Compound  Theory  Remark  Harmonic cV at 100 K [J/(g K)]  Harmonic cV at 150 K [J/(g K)]  Harmonic cV at 200 K [J/(g K)]  Harmonic cV at 250 K [J/(g K)]  Harmonic cV at 300 K [J/(g K)]  Harmonic cV at 400 K [J/(g K)]
amorphous In85Sn15 oxide  r²SCAN+rVV10  a learned potential made the glass  0.162  0.236  0.292  0.333  0.361  0.397